When RbCu7Sb8F48 (Fm-3m) (no spin) is calculated with r²SCAN, the ΔH<sub>f</sub> is -2.22 eV per atom.